According to PBEsol, the band of the wag of CH2 bonded to two C (mixed with the twist of CH2 bonded to two C; C-C stretch of CH2 bonded to two C; the lower in wavenumber of 2 such; one mode per cell) at the reacting site after the step Ru(chd)(CO)3 → Ru(chd)(CO)2* + CO (chd = 1,3-cyclohexadiene) on α-cristobalite SiO2(101) with 4.9 single silanols per nm² (1.6 nm² cell) (remark: such values missed their lab check in r2SCAN+rVV10; the product may have lower forms) has a harmonic normal-mode frequency of 1243 cm-1.